monoclinic V2MnMgO6 (Cm, no. 8); r2SCAN+U; Mn 3d orbital occupancy per atom: 5.2; occupied Mn 3d band centre relative to the VBM: -2.51 eV; V 3d orbital occupancy per atom: 3.0; occupied V 3d band centre relative to the VBM: -3.47 eV; O 2p orbital occupancy per atom: 5.0; occupied O 2p band centre relative to the VBM: -3.99 eV
orthorhombic Ni8La2P (Amm2, no. 38); DFT-r2SCAN; average QTAIM charge of La: 1.46 e; average QTAIM charge of Ni: -0.27 e; average QTAIM charge of P: -0.73 e
orthorhombic PtLaGe (Imm2, no. 44); DFT-r2SCAN; reflectance dip wavelength: 570 nm; R_min at the reflectivity dip: 44 %
tetragonal ZnRuFe2C (P4/mmm, no. 123); DFT-r2SCAN; ΔEf: 0.09 eV/atom
orthorhombic Nb4BC2 (Cmcm, no. 63); DFT-r2SCAN; Bader volume averaged over Nb sites: 13.0 Å³; Bader volume averaged over B sites: 13.6 Å³; Bader volume averaged over C sites: 11.3 Å³
Mn9Fe4Ga11 (Cmmm); DFT-r2SCAN; shortest Fe–Ga distance: 2.55 Å; shortest Mn–Fe distance: 2.61 Å; shortest Mn–Ga distance: 2.64 Å; minimum Mn–Mn interatomic distance: 2.72 Å
orthorhombic Pd5Hf (Cmmm, no. 65); DFT-r2SCAN; ΔEf: -0.64 eV/atom
Ca2Ag7Al12 (P-6); DFT-r2SCAN; average volume per atom: 18.5 Å^3/atom
cubic Bi2FeLa6 (Fm-3m, no. 225); r2SCAN+rVV10; single-crystal elastic constant C11: 55.3 GPa; single-crystal elastic constant C12: 35.6 GPa; single-crystal elastic constant C44: 20.3 GPa
hexagonal holmium hydroxide; DFT-r2SCAN; energy separation ΔE to the next valence band: 0.68 eV
monoclinic UAg2Tl2S4 (C2/m, no. 12); DFT-r2SCAN; valence band edge splitting ΔEv between spin channels: 0.81 eV; absolute difference between majority- and minority-spin CBM energies: 0.18 eV
triclinic AlRuSi (P-1, no. 2); DFT-r2SCAN; Drude plasma frequency: 1.76 eV; root-mean-square Fermi velocity: 4.03 ×10⁵ m/s; product of electrical resistivity ρ and carrier mean free path λ: 73.9 ×10⁻¹⁶ Ω m²; lowest Drude plasma frequency: 1.51 eV; maximum plasma frequency: 1.98 eV; resistivity–mean free path product along the best axis: 64.0 ×10⁻¹⁶ Ω m²
orthorhombic MgCs2I3Br (Immm, no. 71); r2SCAN+rVV10; average volume per atom: 42.0 Å^3/atom
HfTiIr2Sb2 (Pm); DFT-r2SCAN; ΔEf: -0.98 eV/atom
triclinic C10H8AgCuN5O8 (P-1, no. 2); r2SCAN+rVV10; effective valence band density of states (300 K): 4.6e+20 cm^-3; energy separation to the next valence band of the same spin: 0.26 eV; depth of the opposite-spin valence-band top below the VBM: 0.21 eV
rhombohedral Fe7MnSr7BaO24 (R3m, no. 160); r2SCAN+U; Bader volume averaged over Ba sites: 19.3 Å³; Bader volume averaged over Sr sites: 15.0 Å³; Bader volume averaged over Mn sites: 6.7 Å³; Bader volume averaged over Fe sites: 6.7 Å³; Bader volume averaged over O sites: 11.8 Å³